DFT results

Calculations on a surface Si atom (bonded to 3 N, and to O of the adsorbate; 0.2 Å below the adsorbate-free surface's top heavy atom) beside reacted acetic acid (split into C2H3O (on N and Si) and OH (on Si)) on bare (0001) β-Si<sub>3</sub>N<sub>4</sub> (adsorbed at an areal density of 0.67/nm²) with r²SCAN ΔSCF on r²SCAN+rVV10 geometries (remark: its lab check passed, but had no case like this; the surface is metastable, as it has a lower form; other products may be lower) yield a core-level Si 2p3/2 binding energy (from the vacuum level of the adsorbate-free surface, calibrated to one measured line) of 107.89 eV, a core-level Si 2p3/2 binding-energy shift (relative to the substrate's own line) of 1.08 eV, an initial-state part of the Si 2p3/2 shift (relative to the substrate's own line) of 0.81 eV and a final-state (screening) part of the Si 2p3/2 shift (relative to the substrate's own line) of 0.27 eV. Calculations on a surface Si atom (bonded to 4 Ni and Si, and to Si of the adsorbate; 0.1 Å above the adsorbate-free surface's top heavy atom) beside reacted SiH4 (split into SiH3 (on Ni and Si) and H (on Si)) on pristine (010) facet of Pnma NiSi (smallest lattice constant b) (adsorbed at an areal density of 0.89/nm²) with RPBE ΔSCF on r²SCAN+rVV10 geometries (remark: its lab check passed, but had no case like this; the thin slab distorts; the surface is metastable, as it has a lower form; other products may be lower) yield a core-level Si 2p3/2 binding energy (from the Fermi level, calibrated to one measured line) of 99.33 eV and a core-level Si 2p3/2 binding-energy shift (relative to the substrate's own line) of -0.34 eV. Calculations on a surface Si atom (bonded to 4 O, and to O of the adsorbate; 3.3 Å below the adsorbate-free surface's top heavy atom) beside intact adsorbed Hf(OMe)4 on amorphous SiO<sub>2</sub> surface with Si-CH<sub>3</sub> species at an areal density of 4.1 nm⁻² (adsorbed at an areal density of 0.69/nm²) with HSE06 ΔSCF on r²SCAN+rVV10 geometries (remark: its lab check passed, but had no case like this; one small patch, and a learned potential made the glass) yield a core-level Si 2p3/2 binding energy (from the vacuum level of the adsorbate-free surface, calibrated to one measured line) of 108.44 eV and a core-level Si 2p3/2 binding-energy shift (relative to the substrate's own line) of 0.33 eV. With RPBE ΔSCF on r²SCAN+rVV10 geometries, we obtain for a Si atom (in C6H19N2Si, which has no bond to the surface; bonded to 2 N and 2 C) of reacted SiMe2(NMe2)2 (turned into C6H19N2Si (with H from the slab, with no bond to the surface)) on Ru(0001), with a full layer of H in fcc hollows (coverage 0.99 per nm²) (remark: its lab check passed, but had no case like this; other products may be lower; the hole is probably overscreened in this small cell; a charge-transfer final state, so the main line may lie higher) a core-level Si 2p3/2 binding energy (from the Fermi level, calibrated to one measured line) of 102.92 eV. Calculations on a surface Si atom (bonded to Cl and 2 Si, and to C of the adsorbate; 1.9 Å below the adsorbate-free surface's top heavy atom) beside reacted HCOOH (inserted into a surface Si-Si bond) on Si(100)-(2×1), with one Cl on each dimer atom (coverage 0.85 per nm²) with PBEsol ΔSCF on r²SCAN+rVV10 geometries (remark: other products may be lower) yield a core-level Si 2p3/2 binding energy (from the vacuum level of the adsorbate-free surface, calibrated to one measured line) of 105.79 eV and a core-level Si 2p3/2 binding-energy shift (relative to the substrate's own line) of 0.78 eV. With PBEsol ΔSCF on r²SCAN+rVV10 geometries, we obtain for a surface Si atom (bonded to Si and 3 Ti, and to C of the adsorbate; 0.1 Å above the adsorbate-free surface's top heavy atom) beside intact adsorbed CO on TiSi<sub>2</sub>(001) (Strukturbericht C54, clean surface) (adsorbed at an areal density of 0.64/nm²) (remark: its lab check passed, but had no case like this; the thin slab distorts; the surface is metastable, as it has a lower form) a core-level Si 2p3/2 binding energy (from the Fermi level, calibrated to one measured line) of 99.42 eV and a core-level Si 2p3/2 binding-energy shift (relative to the substrate's own line) of 0.26 eV. With RPBE ΔSCF on r²SCAN+rVV10 geometries, we obtain for a surface Si atom (bonded to 3 Co and 3 Si, and to O of the adsorbate; 0.1 Å below the adsorbate-free surface's top heavy atom) beside intact adsorbed Mo(CO)6 on CoSi<sub>2</sub>(111) without adsorbates, its outer trilayer consisting of one Co plane between two Si planes (adsorbed at an areal density of 0.91/nm²) (remark: its lab check passed, but had no case like this; at best metastable, as a reacted form is lower) a core-level Si 2p3/2 binding energy (from the Fermi level, calibrated to one measured line) of 99.96 eV and a core-level Si 2p3/2 binding-energy shift (relative to the substrate's own line) of 0.47 eV. With PBEsol ΔSCF on r²SCAN+rVV10 geometries, we obtain for a Si atom (bonded to 4 Cl, and to O of the surface) of intact adsorbed SiCl4 on bare MgO(100) (coverage 0.71 per nm²) (remark: its lab check passed, but had no case like this; a bond of the surface opens) a core-level Si 2p3/2 binding energy (from the vacuum level of the adsorbate-free surface, calibrated to one measured line) of 107.73 eV.